DFT results

With r2SCAN+rVV10, we obtain for Tl3Th2PuTe6 [C2/m] a magnetic polarization J of 0.19 T and a degree of spin polarisation at the Fermi energy of 77 %.
With DFT (r2SCAN), we obtain for CoNi2 [C2/m] a magnetic polarization J of 1.20 T and a degree of spin polarisation at the Fermi energy of -73 %.